Nb4MoGaAl2 [Fmmm] was studied in linear response in r2SCAN, where its EPC constant λ equals 0.69.

Within linear response in r2SCAN, monoclinic Li₃B₄C₄ [P2/m] is found to have an EPC constant λ of 0.85.

Within linear response in r2SCAN, rhombohedral Al₂B₃ [R3̄m] is found to have an EPC constant λ of 0.49.

Within linear response in r2SCAN, cubic Sc₃ZnO [Pm3̄m] (spin-orbit: if heavy) is found to have an EPC constant λ of 0.20.

Within linear response in r2SCAN, hexagonal Ti₅Si₃ (spin-orbit: if heavy) is found to have an EPC constant λ of 0.26.

Within linear response in r2SCAN, In3S4 [Cmmm] is found to have an EPC constant λ of 0.36.

Within linear response in PBEsol, tetragonal La₃Mg [P4/mmm] is found to have an EPC constant λ of 1.28.

tetragonal NdRhGe₃ [I4mm] was studied in linear response in r2SCAN, where its EPC constant λ equals 0.42.

V4C2P [Cmcm] (spin-orbit: if heavy) was studied in linear response in r2SCAN, where its EPC constant λ equals 0.60.

Within linear response in r2SCAN, Zn3GaAl5 [P3m1] is found to have an EPC constant λ of 0.48.

NiAs-type AlP [P63/mmc] was studied in linear response in r2SCAN, where its EPC constant λ equals 0.28.

tetragonal Sc₄O₅ [I4/m] (spin-orbit: if heavy) was studied in linear response in r2SCAN, where its EPC constant λ equals 0.47.

hexagonal ScZrTc₄ [P6₃mc] (spin-orbit: if heavy) was studied in linear response in r2SCAN, where its EPC constant λ equals 1.20.

tetragonal PmPt₂B₂C [I4/mmm] was studied in linear response in r2SCAN, where its EPC constant λ equals 0.46.

rhombohedral CuS [R3̄m] (spin-orbit: if heavy) was studied in linear response in r2SCAN, where its EPC constant λ equals 0.58.